DFT results

formula	system	functional	remark	result
hydroxylated (101) face of α-cristobalite SiO2 with 4.9 OH nm⁻² present as single silanols	band of the symmetric Ga-C stretch of CH3 bonded to Ga (mixed with the motion of the slab's own bonds; 2 modes per cell) at the reacting site after the step O-H* + GaMe3 → O-GaMe2* + CH4, slab model with a cell area of 1.6 nm²	rev-vdW-DF2	such values missed their lab check in r2SCAN+rVV10; the product may have lower forms; less sure, as it couples to atoms that were held	intensity-weighted centroid of the harmonic frequencies 545 cm-1
otherwise H-covered Si(110)	band of the torsion of SiH bonded to Si (mixed with the bend of H bonded to two Si; one mode per cell) at the reacting site after the step SiH2CH3* → SiH* + CH4(g) (at two bonded surface atoms (Si-SiH2CH3 and Si-H)), 1.3 nm² cell	rev-vdW-DF2	the product may have lower forms	harmonic vibrational frequency 506 cm-1
β-Si3N4(0001) with surface densities of 6.0 nm⁻² for NH2 and 6.0 nm⁻² for NH	band of the N-H stretch of hydrogen-bonded NH2 bonded to Hf and Si (one mode per cell) at the reacting site after the step N-HfCl3* + NH3 → N-HfCl2(NH2)* + HCl (earlier: HfCl4 binds at N-H and loses Cl as HCl), slab model with a cell area of 1.5 nm²	rev-vdW-DF2	such values missed their lab check in r2SCAN+rVV10; the product may have lower forms	harmonic vibrational frequency 3079 cm-1
hydroxylated monoclinic HfO2(-111), with 2.3 terminal OH and 2.3 bridging OH per nm²	loss peak (mostly the O-H stretch of hydrogen-bonded OH bonded to two Hf) in the infrared difference spectrum (after less before, reacting groups only, field normal to the surface, 20 cm-1 line width) of the step OH* + EtSH → SEt* + H2O, 1.3 nm² cell	r²SCAN+rVV10	such values missed their lab check in r2SCAN+rVV10; the product may have lower forms	harmonic vibrational frequency 3111 cm-1